DFT results

According to HSE06 hybrid DFT, a Br_I center in BeAg₂I₄ [I4̄2m, #121] (doped with 5% bromine) has a calculated largest energy gap near the Fermi level of 3.577 eV and a calculated E_LUMO − E_HOMO of 3.577 eV. According to HSE06+D3(BJ), a neutral V_W center in NbW₂ReSe₈ [Imm2, #44] (24 atoms per supercell) has a calculated largest energy gap near the Fermi level of 0.237 eV and a calculated E_LUMO − E_HOMO of 0.237 eV. According to HSE06 hybrid DFT, La₅AgS₈ [I4̄, #82] has a calculated largest energy gap near the Fermi level of 2.466 eV and a calculated E_LUMO − E_HOMO of 2.466 eV. At the DD-r2SCANH level, a neutral Wᵢ center in CaWO₄ [C2/c, #15] (24 atoms per supercell) (remark: doubtful) shows a calculated largest energy gap near the Fermi level of 3.166 eV. According to N12, a Mn_Ti center in ilmenite-type NiTiO₃ (doped with 7.14% manganese) (remark: not the ground state; doubtful) has a calculated largest energy gap near the Fermi level of 0.380 eV and a calculated E_LUMO − E_HOMO of 0.380 eV. According to HSE06 hybrid DFT, Fe substituting for Rh in Li3RhH4 [Cmcm] (1 in 8) (remark: doubtful: the moment doesn't fit the electron count, so bands are partly filled on this k-mesh) has a calculated largest energy gap near the Fermi level of 0.670 eV, a calculated E_LUMO − E_HOMO of 0.000 eV, a net μ_spin per cell of 1.992 μ_B and a largest local spin magnetic moment μ_spin of 1.793 μ_B. According to DFT-LDA, a S_As center (site 1 of 4) in InAl₅P₂As₄ [P1, #1] (1-in-8 replacement) has a calculated largest energy gap near the Fermi level of 1.312 eV and a calculated E_LUMO − E_HOMO of 0.000 eV. At the HSE06 hybrid DFT level, Ba₃Mg₂As₄ [C2/m, #12] shows a calculated largest energy gap near the Fermi level of 0.202 eV and a calculated E_LUMO − E_HOMO of 0.202 eV. At the HISS level, a Bi_Se center (next to 1 Ga and 2 In) in In₃GaSe₂S₂ [Cm, #8] (1-in-6 replacement) shows a calculated largest energy gap near the Fermi level of 0.715 eV, a calculated E_LUMO − E_HOMO of 0.671 eV, a net μ_spin per cell of 1 μ_B and a largest local spin magnetic moment μ_spin of 0.279 μ_B. According to revPBE0, Y3Sc2GaN6 [Cm] has a calculated largest energy gap near the Fermi level of 2.418 eV and a calculated E_LUMO − E_HOMO of 2.418 eV. According to PBE0, a neutral V_S center (site 2 of 6) in Cd₂Zn₅S₆Te [R3m, #160] (42 atoms per supercell) has a calculated largest energy gap near the Fermi level of 1.572 eV and a calculated E_LUMO − E_HOMO of 1.572 eV. At the evGW0@r2SCAN level, La2ScInO6 [P21/c] shows a calculated largest energy gap near the Fermi level of 5.638 eV and a calculated E_LUMO − E_HOMO of 5.638 eV.